r²SCAN+rVV10 gives tetragonal Ba2 Bi4 Ca1 Pd3 (No. 115) a mean Bader charge (Ba) of 1.28 e, a mean Bader charge (Ca) of 1.34 e, a mean Bader charge (Pd) of -0.69 e and a mean Bader charge (Bi) of -0.46 e.
r²SCAN gives Sr3Pd2Sn3 (C2/m) a mean Bader charge (Sr) of 1.36 e, a mean Bader charge (Pd) of -0.94 e and a mean Bader charge (Sn) of -0.73 e.
r²SCAN predicts that hexagonal Co2 Ir1 (No. 191) has a mean Bader charge (Co) of 0.34 e and a mean Bader charge (Ir) of -0.68 e.
r²SCAN+rVV10 predicts that monoclinic C12H13BrO3 (No. 4) has a mean Bader charge (C) of 0.19 e, a mean Bader charge (H) of 0.09 e, a mean Bader charge (O) of -1.13 e and a mean Bader charge (Br) of -0.10 e.
r²SCAN predicts that Nb2MoCo (P4/mmm) has a mean Bader charge (Nb) of 0.72 e, a mean Bader charge (Mo) of -0.64 e and a mean Bader charge (Co) of -0.80 e.
r²SCAN predicts that orthorhombic Au4 Ga1 In2 (No. 63) has a mean Bader charge (Au) of -0.53 e, a mean Bader charge (In) of 0.75 e and a mean Bader charge (Ga) of 0.61 e.
r²SCAN gives Au4GeBi2 (P21/m) a mean Bader charge (Au) of -0.45 e, a mean Bader charge (Ge) of 0.53 e and a mean Bader charge (Bi) of 0.64 e.
r²SCAN predicts that orthorhombic Ca3 Cu1 Zn2 (No. 62) has a mean Bader charge (Ca) of 1.30 e, a mean Bader charge (Cu) of -1.11 e and a mean Bader charge (Zn) of -1.40 e.
r²SCAN gives Zn2ZrF8 (C2/m) a mean Bader charge (Zn) of 1.55 e, a mean Bader charge (Zr) of 2.90 e and a mean Bader charge (F) of -0.75 e.
r²SCAN gives YRuGe (Pnma) a mean Bader charge (Y) of 1.63 e, a mean Bader charge (Ru) of -1.05 e and a mean Bader charge (Ge) of -0.58 e.
r²SCAN predicts that tetragonal Ca1 Ge1 Rh2 Si1 (No. 129) has a mean Bader charge (Ca) of 1.43 e, a mean Bader charge (Rh) of -1.06 e, a mean Bader charge (Ge) of 0.10 e and a mean Bader charge (Si) of 0.58 e.
r²SCAN gives monoclinic Ag2 Cu1 Zn3 (No. 12) a mean Bader charge (Cu) of -0.07 e, a mean Bader charge (Ag) of -0.20 e and a mean Bader charge (Zn) of 0.16 e.
r²SCAN gives Ti2RhAu (P4/mmm) a mean Bader charge (Ti) of 1.32 e, a mean Bader charge (Rh) of -1.12 e and a mean Bader charge (Au) of -1.52 e.
r²SCAN gives MgPo(BO3)2 (R-3) a mean Bader charge (Mg) of 1.78 e, a mean Bader charge (B) of 2.41 e, a mean Bader charge (Po) of 2.53 e and a mean Bader charge (O) of -1.52 e.
r²SCAN gives hexagonal S8 Ta4 W1 (No. 194) a mean Bader charge (Ta) of 1.63 e, a mean Bader charge (W) of 1.53 e and a mean Bader charge (S) of -1.01 e.
r²SCAN gives Ca4Pt2AgAu (R-3m) a mean Bader charge (Ca) of 1.37 e, a mean Bader charge (Pt) of -1.69 e, a mean Bader charge (Ag) of -0.84 e and a mean Bader charge (Au) of -1.25 e.
r²SCAN+U+rVV10 gives MoSe2Cl12 (Fdd2) a mean Bader charge (Mo) of 2.00 e, a mean Bader charge (Se) of 1.33 e and a mean Bader charge (Cl) of -0.39 e.
r²SCAN+rVV10 gives CsRb4I5 (Immm) a mean Bader charge (Cs) of 0.80 e, a mean Bader charge (Rb) of 0.83 e and a mean Bader charge (I) of -0.82 e.
r²SCAN gives tetragonal O10 Pb2 Rb1 Ta3 (No. 123) a mean Bader charge (Rb) of 0.91 e, a mean Bader charge (Pb) of 1.46 e, a mean Bader charge (Ta) of 2.98 e and a mean Bader charge (O) of -1.28 e.
r²SCAN gives BaMgIrGa2 (P4/mmm) a mean Bader charge (Ba) of 1.02 e, a mean Bader charge (Mg) of 1.38 e, a mean Bader charge (Ir) of -2.41 e and a mean Bader charge (Ga) of 0.01 e.
r²SCAN+rVV10 gives monoclinic C15H18ClNO4S (No. 4) a mean Bader charge (C) of 0.32 e, a mean Bader charge (H) of 0.09 e, a mean Bader charge (O) of -1.23 e, a mean Bader charge (N) of -1.23 e, a mean Bader charge (S) of 0.00 e and a mean Bader charge (Cl) of -0.23 e.
r²SCAN predicts that trigonal O9 Sc1 Sn2 Sr3 (No. 164) has a mean Bader charge (Sr) of 1.65 e, a mean Bader charge (Sc) of 2.10 e, a mean Bader charge (Sn) of 2.60 e and a mean Bader charge (O) of -1.36 e.
r²SCAN+rVV10 predicts that triclinic C12H16BrNO3 (No. 2) has a mean Bader charge (C) of 0.35 e, a mean Bader charge (H) of 0.05 e, a mean Bader charge (O) of -1.20 e, a mean Bader charge (N) of -1.24 e and a mean Bader charge (Br) of -0.17 e.
r²SCAN predicts that orthorhombic Ge3 La3 Ni2 (No. 63) has a mean Bader charge (La) of 1.47 e, a mean Bader charge (Ni) of -0.60 e and a mean Bader charge (Ge) of -1.06 e.
r²SCAN gives hexagonal B1 O9 Pr3 W1 (No. 173) a mean Bader charge (Pr) of 2.30 e, a mean Bader charge (W) of 3.10 e, a mean Bader charge (B) of 2.39 e and a mean Bader charge (O) of -1.38 e.
r²SCAN gives rhombohedral Co1 Ga4 La1 Ni2 (No. 166) a mean Bader charge (La) of 1.42 e, a mean Bader charge (Co) of -0.19 e, a mean Bader charge (Ni) of -0.54 e and a mean Bader charge (Ga) of -0.04 e.
r²SCAN predicts that hexagonal B2 Ir3 Th1 (No. 191) has a mean Bader charge (Th) of 1.87 e, a mean Bader charge (Ir) of -0.62 e and a mean Bader charge (B) of -0.01 e.
r²SCAN gives triclinic Ag4 Au7 Pd1 (No. 2) a mean Bader charge (Pd) of 0.03 e, a mean Bader charge (Ag) of 0.24 e and a mean Bader charge (Au) of -0.14 e.
r²SCAN predicts that trigonal O6 Pb2 Te1 (No. 163) has a mean Bader charge (Pb) of 1.86 e, a mean Bader charge (Te) of 3.37 e and a mean Bader charge (O) of -1.18 e.
r²SCAN+rVV10 predicts that rhombohedral I2 In1 Rb1 (No. 166) has a mean Bader charge (Rb) of 0.81 e, a mean Bader charge (In) of 0.64 e and a mean Bader charge (I) of -0.73 e.
r²SCAN+rVV10 predicts that orthorhombic Be1 Cs2 Ge1 Se4 (No. 70) has a mean Bader charge (Cs) of 0.82 e, a mean Bader charge (Be) of 1.63 e, a mean Bader charge (Ge) of 1.07 e and a mean Bader charge (Se) of -1.08 e.
r²SCAN gives monoclinic K1 O6 Rb1 V2 (No. 15) a mean Bader charge (Rb) of 0.89 e, a mean Bader charge (K) of 0.90 e, a mean Bader charge (V) of 2.24 e and a mean Bader charge (O) of -1.04 e.